## the reaction CH3NH2* → CH3NH* + H* on Cu(111)
rev-vdW-DF2 results
remark: not checked against measurements
ΔE_rxn (species adsorbed separately): 0.62 eV

## amorphous TiO2 with 4.1 OH per nm², reaction [C5H13O2Si]* + Ru(tmm)(CO)3 → [C5H13O2Si]Ru(tmm)(CO)2* + CO (Ru(tmm)(CO)3 = tricarbonyl(trimethylenemethane)ruthenium) at a full inhibitor layer of trimethoxy(propyl)silane (bound by Si(nPr)(OMe)3 + H* → SiC5H13O2* + CH4O; 2.0 per nm²), 1.46 nm² cell
rev-vdW-DF2//r2SCAN+rVV10 results
remark: not checked against measurements; one patch of a glass that a learned potential made
reaction energy from the separated reactants to the adsorbed products: 0.85 eV
E(separated products) − E(separated reactants): 1.03 eV

## decomposition of adsorbed CH3Br to adsorbed CH3 and adsorbed Br on the nitrogen-terminated (10-11) face of ε-TaN
rev-vdW-DF2 results
remark: not checked against measurements
ΔE_rxn (species adsorbed separately): -2.39 eV

## methylated amorphous SiO2 as a model for SiOCH, with 2.8 Si–CH3 nm⁻² and 1.4 OH nm⁻², reaction [C8H18O3P]* + Ru(tmm)(CO)3 → [C8H18O3P]Ru(tmm)(CO)2* + CO (Ru(tmm)(CO)3 = tricarbonyl(trimethylenemethane)ruthenium) at a full inhibitor layer of octylphosphonic acid (bound by OctPO3H2 + OH* → PC8H18O3* + H2O; 0.7 per nm²), 1.45 nm² supercell
rev-vdW-DF2//r2SCAN+rVV10 results
remark: not checked against measurements; one patch of a glass that a learned potential made; the slab may have a lower form
reaction energy from the separated reactants to the adsorbed products: 1.05 eV

## amorphous Al2O3 substrate (OH coverage 7.2 nm⁻²) on which Mo(C6H6)2 has reacted to give surface-bound Mo(C6H6) and free C6H6, reaction Mo(C6H6)* + H2 → Mo(H2)* + C6H6 (with the co-reactant's H-H bond parted), 1.11 nm² supercell
r2SCAN+rVV10 results
remark: not checked against measurements; its electronic state is in doubt; one patch of a glass that a learned potential made; the adsorbed product is no minimum; the precursor's own reaction is doubtful; the slab has a lower form
reaction energy from the separated reactants to the adsorbed products: 0.30 eV
energy required to desorb the gaseous product: 0.74 eV

## the reaction CH3OH* → CH3O* + H* on Rh(111) precovered with 6.0 CO per nm², 1.01 nm² cell
RPBE//rev-vdW-DF2 results
remark: not checked against measurements
ΔE_rxn (species adsorbed separately): 0.18 eV

## conversion of adsorbed CoCl2 and adsorbed SiCl3 into adsorbed CoCl and adsorbed SiCl4 on Co/Si-terminated CoSi(100)
r2SCAN+rVV10//rev-vdW-DF2 results
remark: this method puts whole depositions too far uphill; the energy of spin polarization is rev-vdW-DF2's; the slab's lower magnetic state isn't used
ΔE_rxn (species adsorbed separately): 1.81 eV

## *CH2NH2 → *CHNH2 + *H on Mo3Si(110) (Si-terminated)
RPBE//rev-vdW-DF2 results
remark: not checked against measurements
ΔE_rxn (species adsorbed separately): 0.66 eV